First-principles data

[WC] Sn₂GePb [P3m1]: computed energy band gap = 0.00 eV